- isolated neutral Sc–In atom pair, lowest-energy electronic solution found, vs. two non-interacting atoms: scalar-relativistic CCSD(T) (remark: not checked against measurements; less sure, as one determinant describes the pair poorly) two-body interaction energy at 2 Å separation 3.488 eV
- 0°-aligned WSe$_{2}$/WSe$_{2}$ bilayer (bottom layer AbA, top layer BcB), biaxially strained by +4%, stacking written from the bottom layer up, anion sites capitalized: DFT (LDA) (remark: not checked against measurements) VB edge position relative to E$_{vac}$ on the upper side -5.029 eV, conduction band minimum relative to the top vacuum level -4.376 eV
- initially bare Al(111), after adsorbing 10.9 Br per nm², removal of one surface atom as AlBr3(g), 0.83 nm² cell: rev-vdW-DF2//r2SCAN+rVV10 (remark: not checked against measurements; a rebuilt layer, which a real surface needn't reach; an upper bound) lowest-energy removal cost among the sites examined, any ligands taken off the surface 0.87 eV
- dissociation of adsorbed (CH$_{3}$)$_{3}$CN into CH$_{3}$C(CH$_{3}$)CH$_{3}$* and N* on Si-terminated t-WSi$_{2}$(112) (tetragonal): rev-vdW-DF2 (remark: not checked against measurements) reaction energy with each species adsorbed separately -0.66 eV
- As• defect bonded to one each of Al, Ga and In near the Al$_{2}$O$_{3}$/In$_{0.5}$Ga$_{0.5}$As(001) (As-terminated) interface, 0.8 Å from interface 2 on the In$_{0.5}$Ga$_{0.5}$As side, bottom As-terminated In$_{0.5}$Ga$_{0.5}$As(001) surface in contact with Al$_{2}$O$_{3}$: DFT-HSE06 (remark: one site in one model; the defect moves or rebonds away from this site) total spin magnetisation in charge state +1 0.00 Bohr magnetons, As–As bond length, the shortest bond of the As atom, in charge state +1 2.546 Å, intrinsic atomic orbital (IAO) partial charge of As in charge state +1 -0.14 e
- amorphous SiO$_{2}$ bearing 4.1 silicon-bound CH$_{3}$ groups per square nanometer, Zr atom (in a molecule with no bond to the surface; bonded to 4 N) of intact adsorbed Zr(NMe2)4, at a coverage of 0.69/nm²: PBEsol ΔSCF on r2SCAN+rVV10 geometries (remark: its lab check passed, but had no case like this; one small patch, and a learned potential made the glass; its calibration, in a metal, may not carry over; less sure for a transition metal in a compound) Zr 3d5/2 XPS binding energy referred to the vacuum level of the surface before adsorption and calibrated to a single measured peak 184.23 eV
- Ti-site Ge in amorphous TiN, averaged over sites: RPBE on r2SCAN geometries (remark: not checked against measurements; a learned potential made the glass; some hops differ from the host atom's; some hops don't start from their lowest state; sites were chosen for an easy hop of the host's atom) binding energy to a neighboring Ti vacancy (positive = attractive) 0.17 eV, relative activation energy for vacancy hopping vs Ti (barrier difference less binding) -0.62 eV
- [CoF$_{5}$(OH)]³⁻ trianion in the aqueous phase, OC-6 geometry, quintet: B3LYP-D4/C-PCM with no outer waters (remark: a species may have a lower form) minimum cobalt-to-fluorine bond distance 1.934 Å, max. Co-F bond distance 2.017 Å, bond length R(Co–OH) 1.929 Å